First-principles data

| Crystal | Space group | Case | Functional | Result |
|---|---|---|---|---|
| Al2CS(110) slab | #122 | - | DFT (r2SCAN) | surface energy 1.63 J/m² |
| cadmium hydroxychloride (Cd(OH)Cl) | #186 | (10-10) facet | r²SCAN+rVV10 | surface energy 0.51 J/m² |
| GaNb6C4 | #63 | - | DFT (PBEsol) | logarithmic mean energy of the phonons that couple 27.2 meV; London penetration depth without defects 78 nm; coherence length without defects 238 nm; spread of the superconducting gap over the Fermi surface 51 %; product of λ and the phonons' mean square energy 709 meV² |
| SnCdCs2Te4 | #121 | - | DFT (r2SCAN) | theoretical band gap 1.27 eV |
| Ca3ZnAl | Cmcm | - | vdW-DF-cx | formation energy -0.21 eV per atom |
| CoCu2YBa2O7(100) slab | #46 | - | DFT (r2SCAN) | surface energy 1.09 J/m² |
| Nd2TiO5 | Pnma | - | r²SCANh, of the electrons alone, at long wavelengths | birefringence 0.028; refractive index 1.993 |
| Hf2ScN2 | #71 | - | the Boltzmann equation for a metal (r²SCAN, scaled by Ziman's formula, with PBEsol's spin-orbit correction) | phonon-limited resistivity at 77 K by Ziman's formula in r2SCAN, with any correction for spin-orbit coupling 4.04 μΩ cm |